## Cu₄PtRh (space group P4/mmm, no. 123)
HSE06 results
formation enthalpy: -0.04 eV/atom

## Cd₃MgS₃Se (space group P3m1, no. 156), ε_biax = +1.2% in the (0001) plane
PBEsol results
calculated energy gap: 1.04 eV

## CoCs₂Cl₄F₂ (space group I4/mmm, no. 139)
PBEsol+SOC results
density of states within about 0.4 eV of the Fermi energy: 0.656 states/eV per atom
highest spin moment of any atom: 0.836 Bohr magnetons
maximum on-site orbital magnetic moment (absolute value): 0.279 Bohr magnetons

## Zr3C2N (space group I4/mmm)
r²SCAN+rVV10+SOC results
volume: 12.7 Å³/atom